Computed values

Q: What does MS2 give for CaCdGa3 (I-4m2)?
A: The E_f is -0.35 eV per atom.

Task: estimate the r2SCAN meta-GGA result for TiMoS3Se (P3m1) (remark: doubtful: it includes the strain energy of another functional's geometry).
Answer: E_f -1.09 eV per atom

Task: estimate the PET-OMat-S (machine-learned potential) result for NbCdGa2 (P4/mmm).
Answer: E_f -0.05 eV per atom

Q: What does HSE06 hybrid DFT give for Y6C3SeS2 (C2/m)?
A: The E_f is -1.46 eV per atom.

Q: What does DFT (PBEsol) give for Nb2Ni2GeSi (P4mm)?
A: The E_f is -0.64 eV per atom.

Task: estimate the DFT-LDA result for In2AlGaP2Sb2 (Pm).
Answer: E_f -0.19 eV per atom

Task: estimate the r2SCAN meta-GGA result for LiLuS2 (P-3m1).
Answer: E_f -2.07 eV per atom

Q: What does r2SCAN meta-GGA give for CaRu2C2 (Fddd)?
A: The E_f is -0.18 eV per atom.

Q: What does optB88-vdW give for HfSc3In4 (I4/mmm) (remark: doubtful: it includes the strain energy of another functional's geometry)?
A: The E_f is -0.35 eV per atom.

Task: estimate the DFT (PBEsol) result for Cs2KPdCl5F (Cm).
Answer: E_f -1.57 eV per atom

Task: estimate the DFT-LDA result for K3AuI2 (I4/mmm).
Answer: E_f -1.16 eV per atom

Task: estimate the r2SCAN+rVV10 result for CsRbH4N2 (Pm).
Answer: E_f -0.44 eV per atom

Q: What does DFT (PBEsol) give for NbHfB2 (Amm2)?
A: The E_f is -0.81 eV per atom.

Q: What does OFR2 give for In2GaAl2P5 (I-4m2)?
A: The E_f is -0.47 eV per atom.

Q: What does vdW-DF2 give for Na2LiAg2AuC6 (C2)?
A: The E_f is -0.01 eV per atom.

Q: What does r2SCAN+D3(BJ)-ATM give for GaAsO3 (R3m)?
A: The E_f is -1.61 eV per atom.